| Compound | Theory | Common logarithm of the number of holes per cubic centimeter | log₁₀(compensating charge density/cm⁻³) | log10 of the solid solubility limit in atoms/cm³ | Supersaturation of the dopant [eV] |
|---|---|---|---|---|---|
| beryllium-doped GaSb containing 43 mol% GaAs, with a dopant concentration of 10^19.18 cm⁻³, grown at 700 °C and anion share 0.65 | r2SCAN | 19.18 | 13.1 | 20.52 | -0.637 |